{"formula": "Ac3Au3As4", "sg": "I-43d", "xc": "r²SCAN+rVV10", "net magnetic moment [μB/atom]": 0.00}
{"formula": "NaCu3Te2", "sg": "R-3m", "xc": "r²SCAN+D3", "net magnetic moment [μB/atom]": 0.00}
{"formula": "MgSn2F6", "sg": "Pnnm", "xc": "DFT (PBE)", "net magnetic moment [μB/atom]": 0.00}
{"formula": "Na2B2S5", "sg": "C2/c", "xc": "DFT (PBE)", "net magnetic moment [μB/atom]": 0.00}